α-cristobalite SiO$_{2}$ (101) with silanol number α$_{OH}$ = 4.9 nm⁻² (single silanols), O atom (in H3OSi; bonded to H and Si; accepting an H bond from O, donating an H bond to O) of the adsorbed product of the step O-SiH2I* + H2O → O-SiH2(OH)* + HI (earlier: SiH2I2 binds at O-H and loses I as HI), adsorption density 0.61 nm⁻²
functional: r²SCAN ΔSCF on r²SCAN+rVV10 geometries
remark: its lab check passed, but had no case like this; the product may have lower forms
BE(O 1s) relative to E$_{vac}$ of the surface prior to adsorption (single-line experimental calibration): 538.41 eV
ΔBE(O 1s) vs. the substrate peak: 0.44 eV
initial-state O 1s chemical shift referenced to the substrate signal: -0.01 eV
final-state (screening) contribution to the O 1s binding energy shift from the substrate line: 0.45 eV